Q: What does MACE-MPA-0 (machine-learned potential) give for Ga substituting for Al (next to 4 Ag and 8 Al) in AgAl3 (Cmmm) (1 in 24)?
A: The energy of substitution is 0.01 eV.

Task: estimate the PET-OMat-S+D3(BJ) (machine-learned potential) result for a substitutional Te impurity at the P site in BaCa2PAs (P4mm) (1/6 substitution).
Answer: energy of substitution -0.07 eV

Q: What does PET-OMAD-S (machine-learned potential) give for a substitutional Ag impurity at the Pb site in Li3Pb (Fm-3m) (1/8 substitution)?
A: The energy of substitution is 0.67 eV.

Task: estimate the PET-OMat-S (machine-learned potential) result for a substitutional In impurity at the Sn site in Ba2SnTiO6 (Fm-3m) (1/4 substitution).
Answer: energy of substitution 1.50 eV

Q: What does GGA-PBEsol give for a substitutional Ba impurity at the Pb site in tetragonal PTO (1/6 substitution) (remark: doubtful)?
A: The energy of substitution is -4.17 eV.

Task: estimate the PET-OMat-S (machine-learned potential) result for Sb substituting for Be in BeBr2 (C2/c) (1 in 10) (remark: doubtful: it includes the strain energy of another functional's geometry).
Answer: energy of substitution 2.78 eV

Q: What does PET-MAD-S 1.6 (machine-learned potential) give for P substituting for Ge (next to 1 Si and 3 Sn) in Sn2SiGe3 (P3m1) (1 in 12)?
A: The energy of substitution is -0.07 eV.

Task: estimate the MACE-MPA-0 (machine-learned potential) result for a substitutional Zn impurity at the Sn site (12-fold site) in Remeika phase La3Co4Sn13 (1/26 substitution).
Answer: energy of substitution 0.19 eV